DFT results

Q: What does BEEF-vdW give for the (101) facet of Nb₃B₂ (P4/mbm, no. 127) (4.3-Å-thick slab) (remark: doubtful: it includes the strain energy of another functional's geometry)?
A: The specific surface energy is 3.4 J m-2.

Task: estimate the GGA-PBEsol result for the (112̄0) facet of Al₂PSb (R3m, no. 160) (6.2-Å-thick slab).
Answer: specific surface energy 0.7 J m-2

Task: estimate the HSE result for the (010) surface of BaTa2O6 (C2/m) (7.8 Å film).
Answer: specific surface energy 0.7 J m-2

Q: What does PET-OMAD-S (machine-learned potential) give for the (101̄0) facet of IrV₃Zr₂ (P6₃/mmc, no. 194) (4.4-Å-thick slab)?
A: The specific surface energy is 2.2 J m-2.

Task: estimate the LDA result for the (112̄0) facet of HgCd₃S₂Se₂ (R3m, no. 160) (8.4-Å-thick slab) (remark: doubtful: it includes the strain energy of another functional's geometry).
Answer: specific surface energy 0.4 J m-2

Task: estimate the HSE12s result for the (100) facet of ZnCuMg₄ (I422, no. 97) (6.5-Å-thick slab) (remark: doubtful: it includes the strain energy of another functional's geometry).
Answer: specific surface energy 0.9 J m-2

Q: What does PET-OMat-S (machine-learned potential) give for the (101̄1) facet of Sb₃Te₂ (R3̄m, no. 166) (10.9-Å-thick slab)?
A: The specific surface energy is 0.3 J m-2.

Task: estimate the r²SCAN result for the (100) facet of MnCs₂F₂Cl₄ (I4/mmm, no. 139) (6.9-Å-thick slab).
Answer: specific surface energy 0.1 J m-2

Q: What does optPBE-vdW give for the (010) facet of ZrRb₂Cl₄Br₂ (C2/m, no. 12) (3.6-Å-thick slab) (remark: doubtful: it includes the strain energy of another functional's geometry)?
A: The specific surface energy is 0.2 J m-2.

Q: What does HISS give for the (111) facet of Ga₂Ti₆C (Fm3̄m, no. 225) (4.7-Å-thick slab) (remark: doubtful: it includes the strain energy of another functional's geometry)?
A: The specific surface energy is 1.7 J m-2.

Q: What does GGA-PBEsol give for the (101) facet of Ga₄V₂Ca (I4/mmm, no. 139) (12.1-Å-thick slab)?
A: The specific surface energy is 1.5 J m-2.

Q: What does HSE12s give for the (110) facet of CsCl-type TcV (8.5-Å-thick slab) (remark: doubtful: it includes the strain energy of another functional's geometry)?
A: The specific surface energy is 3.5 J m-2.

Task: estimate the HSEsol result for the (110) facet of PdScLiGe (F4̄3m, no. 216) (8.8-Å-thick slab) (remark: doubtful: it includes the strain energy of another functional's geometry).
Answer: specific surface energy 1.3 J m-2

Task: estimate the r²SCAN result for the (0001) facet of Co₄Fe (R3̄m, no. 166) (8.0-Å-thick slab) (remark: doubtful: it includes the strain energy of another functional's geometry).
Answer: specific surface energy 2.8 J m-2

Q: What does HSE give for the (110) facet of Ag₂BaSb₂ (P4/nmm, no. 129) (4.8-Å-thick slab) (remark: doubtful: it includes the strain energy of another functional's geometry)?
A: The specific surface energy is 0.6 J m-2.

Q: What does LDA give for the (100) surface of NbNiSi (P4/nmm) (5.3 Å film) (remark: doubtful: it includes the strain energy of another functional's geometry)?
A: The specific surface energy is 3.0 J m-2.

Q: What does HSE give for the (110) facet of Ti₃Hf₂CN₄ (I4mm, no. 107) (4.4-Å-thick slab) (remark: doubtful: it includes the strain energy of another functional's geometry)?
A: The specific surface energy is 1.6 J m-2.

Q: What does HSE give for the (101̄1) facet of Bi (P6₃/mmc, no. 194) (7.7-Å-thick slab) (remark: doubtful: it includes the strain energy of another functional's geometry)?
A: The specific surface energy is 0.4 J m-2.
Experimentally, Bi (phase not stated) has a mean surface energy of 0.5 J/m² (513 K).

Task: estimate the r²SCAN+rVV10 result for the (100) facet of SnAu (Pnma, no. 62) (13.0-Å-thick slab).
Answer: specific surface energy 0.9 J m-2

Task: estimate the GGA-PBEsol result for the (110) facet of Al₂Co₃W (P4/mmm, no. 123) (5.8-Å-thick slab).
Answer: specific surface energy 2.8 J m-2

Task: estimate the PET-OMat-S (machine-learned potential) result for the (100) surface of Y2Au2Pb (P42/mnm) (11.9 Å film).
Answer: specific surface energy 1.0 J m-2

Task: estimate the r²SCAN+D3(BJ) result for the (101̄1) facet of Ti₆NO (P3̄1c, no. 163) (8.0-Å-thick slab) (remark: doubtful: it includes the strain energy of another functional's geometry).
Answer: specific surface energy 2.8 J m-2

Q: What does MACE-MPA-0 (machine-learned potential) give for the (010) surface of CaLaCuTe3 (P21/m) (8.6 Å film)?
A: The specific surface energy is 0.5 J m-2.

Task: estimate the r²SCAN result for the (100) facet of GaNbZr (I4/mmm, no. 139) (3.8-Å-thick slab).
Answer: specific surface energy 2.2 J m-2

Q: What does LDA give for the (100) facet of Ag₄Pt₇ (C2/m, no. 12) (8.9-Å-thick slab) (remark: doubtful: it includes the strain energy of another functional's geometry)?
A: The specific surface energy is 1.8 J m-2.

Task: estimate the SG4 result for the (001) surface of ZrRh8Sb2 (Immm) (12.1 Å film) (remark: doubtful: it includes the strain energy of another functional's geometry).
Answer: specific surface energy 2.1 J m-2

Task: estimate the PET-OMat-S (machine-learned potential) result for the (110) surface of W2Co3Pt4 (C2/m) (10.3 Å film).
Answer: specific surface energy 2.6 J m-2

Q: What does PET-OMat-S (machine-learned potential) give for the (001) surface of BaCuBSe3 (C2/m) (21.2 Å film)?
A: The specific surface energy is 0.1 J m-2.

Q: What does GGA-PBEsol give for the (100) facet of Al₄CoGd₂Ge₂ (I4/mmm, no. 139) (6.2-Å-thick slab)?
A: The specific surface energy is 1.5 J m-2.

Task: estimate the r²SCAN+rVV10 result for the (100) facet of BiSc₆Se₃ (P2₁/m, no. 11) (10.0-Å-thick slab).
Answer: specific surface energy 1.1 J m-2

Q: What does HSE give for the (100) facet of ZnHg₂STe₂ (I4̄m2, no. 119) (4.3-Å-thick slab) (remark: doubtful: it includes the strain energy of another functional's geometry)?
A: The specific surface energy is 0.1 J m-2.

Q: What does GGA-PBEsol give for the (311) facet of SnCu₃ (Pm3̄m, no. 221) (10.3-Å-thick slab)?
A: The specific surface energy is 1.2 J m-2.